Simulation summary

orthorhombic CuCaO2 (Cmmm) (uniaxial strain ε = +1% along [001]) was studied in r2SCAN+D3(BJ), where its density of states N(E) averaged over approximately EF ± 0.2 eV equals 0.272 states/eV per atom.
Within PBEsol, trigonal TiCuInCl6 (P312) is found to have an atomic volume of 25 Å³ per atom.